## tantalum niobium silicide TaNb₄Si₃ (C2/c), neutral vacant Nb site (Va_Nb), 32-atom simulation cell, with respect to the elemental phases
PBEsol results
formation energy: 3.46 eV